DFT results

Formula & Space group & Functional & Energy of mixing from Ba2HfZrO6 and Ba2TiZrO6 in the P4/mmm structure [meV/atom] \\
\hline
ordered BaHf0.25Ti0.25Zr0.5O3 & #139 & DFT-r2SCAN & -0.004 \\